Computed values

Crystal, Space group, System, Functional, Remark, Work function [eV]
Zn2ScBa (110), "P4/mmm, no. 123", t_film = 7.5 Å, PBEsol, -, 2.87
AuRuTi2 (110), "P4/mmm, no. 123", t_film = 4.3 Å, HSE12s+SOC, -, 4.20
GaPdY (001), "Pnma, no. 62", t_film = 3.8 Å, r²SCAN, -, 2.80
BiAlNi2Ti2 (110), "I-42d, no. 122", t_film = 6.2 Å, r²SCAN, -, 4.11
zirconium monotelluride, -, "Br incorporated on the Te sublattice in a sheet, 1 out of 18", SG4, doubtful, 3.50
MoZr3C2N2 (010), "Cm, no. 8", t_film = 8.0 Å, TM, -, 3.14
Mg2YAs2, P-3m1, "(10-11) surface, 13.1 Å film", LDA, -, 2.85
D019 Ir3W (10-10), "P63/mmc, no. 194", t_film = 14.3 Å, LDA, -, 5.09
YPd3Au4, Immm, "(100) surface, 9.9 Å film", TM, -, 4.45
Ni2Cr (001), "I4/mmm, no. 139", t_film = 16.0 Å, MVS, -, 4.49
Ga2ZnMn5 (100), "I4/mmm, no. 139", t_film = 3.8 Å, PBEsol, doubtful, 4.56
ZrSc2N3 (001), "Immm, no. 71", t_film = 9.5 Å, PBEsol, -, 2.36
Mo2V3Nb2 (0001), "R-3m, no. 166", t_film = 12.5 Å, SOGGA, -, 3.89
AgRu, R-3m, "(11-20) surface, 9.5 Å film", PBEsol, -, 4.45
Y2Mg4Ca3, -, "film, in (0001) orientation,, ≈10-Å-thick layer with the outermost Ca substituted by Sr, indices in the ordered crystal's lattice basis", HSE06, doubtful: this k-mesh is coarse for a metal, 2.22
PtCa2P, -, "film, in (010) orientation,, ≈9-Å-thick layer with the outermost Ca substituted by Sr, indices in the ordered crystal's lattice basis", vdW-DF3-opt1, -, 2.87
ScAsTe, -, "film, in (010) orientation,, ≈8-Å-thick layer with the outermost As substituted by P, indices in the ordered crystal's lattice basis", PBEsol, -, 4.37
W3Ta2 (001), "P4/mmm, no. 123", t_film = 8.0 Å, r²SCAN, -, 4.07
GaZr4Si, -, "film, in (101) orientation,, ≈8-Å-thick layer with the outermost Ga substituted by Sn, indices in the ordered crystal's lattice basis", optPBE-vdW, -, 3.70
Pd6La2B (0001), "R-3m, no. 166", t_film = 5.1 Å, HSE06, -, 3.48
LaSrSi3 (100), "Cmcm, no. 63", t_film = 9.0 Å, MVS, -, 3.63
RhTi2C (11-20), "R-3m, no. 166", t_film = 8.9 Å, AM05, -, 3.08
Ag4CuAl3, P2/m, "(110) surface, 7.4 Å film", HSE06, -, 4.51
CaYPt4Sn2, P-6m2, "(11-20) surface, 6.8 Å film", r²SCAN, -, 3.97
Ag3CuAl3, I4mm, "(110) surface, 4.2 Å film", HSE06, -, 4.14
Sc3GeTe2 (010), "C2/c, no. 15", t_film = 18.1 Å, r2SCAN+SOC, -, 3.58
IrAsTe (100), "Pmn21, no. 31", t_film = 17.7 Å, r²SCAN, -, 4.93
Pt4Co5, -, "film, in (110) orientation,, approximately 11 Å thick, {100} in cubic notation, with iron replacing the outermost cobalt", PBEsol, -, 5.20
GaCu2Ca2 (100), "Immm, no. 71", t_film = 8.5 Å, r2SCAN+D3(BJ)-ATM, -, 3.13
CoAl3, P-3m1, "(10-10) surface, 14.6 Å film", BLYP, -, 3.32
Zn2YGe2 (001), "Cmcm, no. 63", t_film = 7.9 Å, HSE06, -, 4.01
ZrSc3 (110), "P4/mmm, no. 123", t_film = 9.0 Å, PBEsol, -, 3.11